First-principles data

compound, symmetry, case, functional, remark, result
SnHgCu₂SeS₃, Cm, -, r2SCAN + spin-orbit coupling, "The undoped crystal's own electrons and holes change the coefficient by 10 μV/K or more up to 10¹⁹ per cm³ at 300 K, up to 10²⁰ at 600 K and up to 10²⁰ at 900 K, and the second set's often at heavier doping and lower temperature too. Those values, of which some even have their sign reversed, hang on the gap, and on giving electrons and holes the same relaxation time. r2SCAN usually makes a gap too narrow. HSE06 gives these bands a gap of 0.62 eV", "undoped Seebeck coefficient (best conducting, 300 K) -78 μV/K; undoped Seebeck coefficient (best conducting, 600 K) -61 μV/K; undoped Seebeck coefficient (best conducting, 900 K) -63 μV/K; undoped Seebeck coefficient (second, 300 K) -77 μV/K; undoped Seebeck coefficient (second, 600 K) -52 μV/K; undoped Seebeck coefficient (second, 900 K) -35 μV/K"
Cu2MgTiSe4, I-42m, -, DFT (r2SCAN), signs depend on the cell's orientation, ions' part of the Pockels coefficient (r63) 0.39 pm/V; ions' part of the Pockels coefficient (r41) 0.92 pm/V
BaAg2SiSe2S2, C2, -, r2SCAN + spin-orbit coupling, -, "undoped Seebeck coefficient (best conducting, 600 K) -272 μV/K; undoped Seebeck coefficient (best conducting, 900 K) -167 μV/K; undoped Seebeck coefficient (second, 600 K) -201 μV/K; undoped Seebeck coefficient (second, 900 K) -124 μV/K; undoped Seebeck coefficient (third, 600 K) -182 μV/K; undoped Seebeck coefficient (third, 900 K) -123 μV/K"
BSe, R-3m, at 600 K, r2SCAN+rVV10, -, cubic forces at classical thermal displacements percent of harmonic 17; four phonon percent of heat carrying phonons scattering 11; tunnelling percent of conductivity 0.00
FeScAs₂O₈, I-4m2, -, r2SCAN+U, -, mean phonon frequency (Fe) 189 cm-1; mean phonon frequency (Sc) 278 cm-1; mean phonon frequency (As) 334 cm-1; mean phonon frequency (O) 463 cm-1
silver cadmium oxide (Ag₂CdO₄), I4₁/amd, p-type transport, HSE06 + spin-orbit coupling, -, Seebeck coefficient at 300 K (doping 1e+18 per cm³) 755 μV/K; Seebeck coefficient at 300 K (doping 1e+19 per cm³) 556 μV/K; Seebeck coefficient at 300 K (doping 1e+20 per cm³) 359 μV/K; Seebeck coefficient at 300 K (doping 1e+21 per cm³) 166 μV/K
berndtite (tin disulfide), P-3m1, -, r2SCAN+rVV10 and r2SCAN, -, strongest infrared line 208 cm-1; strongest infrared line's intensity 1121 km/mol; total infrared intensity 1196 km/mol; highest polar longitudinal frequency 359 cm-1
gold indium oxide (AuInO₂), R-3m, temp. 600 K, DFT (r2SCAN), -, cubic forces at classical thermal displacements percent of harmonic 27; four phonon percent of heat carrying phonons scattering 23; tunnelling percent of conductivity 1